DFT results

When Zn8S6TeSe (space group Pm, no. 6) is calculated with PET-OMAD-S (machine-learned potential), the GH is 30.97 GPa, the VRH-averaged elastic modulus E is 80.80 GPa, the Voigt-Reuss-Hill Poisson ratio ν_VRH is 0.305, the longitudinal sound speed in the polycrystalline material is 4.873 km/s, the polycrystalline shear wave velocity is 2.583 km/s and the Debye temperature from elastic wave velocities is 313.4 K.
We ran PET-OMat-S (machine-learned potential) on CuMn2GeO6 (space group R3, no. 146) and found that its GH is 34.35 GPa, its VRH-averaged elastic modulus E is 95.73 GPa, its C11 is 258.4 GPa, its C12 is 138.9 GPa, its C13 is 89.32 GPa and its C33 is 216.0 GPa.
When RbPH (space group P1, no. 1) is calculated with SevenNet-0 (machine-learned potential) (remark: doubtful: it relaxed to a cell whose proportions differ from the given one's by over 8%), the GH is 4.06 GPa, the VRH-averaged elastic modulus E is 10.23 GPa, the Voigt-Reuss-Hill Poisson ratio ν_VRH is 0.261, the longitudinal sound speed in the polycrystalline material is 2.409 km/s, the polycrystalline shear wave velocity is 1.371 km/s and the Debye temperature from elastic wave velocities is 145.8 K.
When HfIrFeB2 (space group I-4m2, no. 119) is calculated with MACE-MPA-0 (machine-learned potential), the GH is 109.9 GPa, the VRH-averaged elastic modulus E is 283.8 GPa, the C11 is 336.8 GPa, the C12 is 214.4 GPa, the C13 is 155.1 GPa and the C33 is 327.5 GPa.
When Ca2ZnO3 (space group Immm, no. 71) is calculated with r²SCAN, the GH is 38.61 GPa, the VRH-averaged elastic modulus E is 105.6 GPa, the Voigt-Reuss-Hill Poisson ratio ν_VRH is 0.367, the longitudinal sound speed in the polycrystalline material is 6.508 km/s and the polycrystalline shear wave velocity is 2.985 km/s.
We ran MACE-MPA-0 (machine-learned potential) on CaIn3 (space group Pm-3m, no. 221) (using the CaPb3 cell parameters) and found that its GH is 11.65 GPa, its VRH-averaged elastic modulus E is 28.97 GPa, its C11 is 30.87 GPa, its C12 is 12.79 GPa, its C44 is 13.80 GPa and its Voigt-Reuss-Hill Poisson ratio ν_VRH is 0.243.
When TiWCo9Cu (space group R3m, no. 160) is calculated with SevenNet-0 (machine-learned potential), the GH is 60.17 GPa, the VRH-averaged elastic modulus E is 164.3 GPa, the C11 is 308.2 GPa, the C12 is 192.3 GPa, the C13 is 139.1 GPa and the C33 is 288.1 GPa.
We ran PET-OMat-S (machine-learned potential) on Zr4CuZnGa2 (space group R-3m) and found that its GH is 16.58 GPa, its VRH-averaged elastic modulus E is 47.33 GPa, its C11 is 161.2 GPa, its C12 is 91.58 GPa, its C13 is 72.97 GPa and its C33 is 179.8 GPa.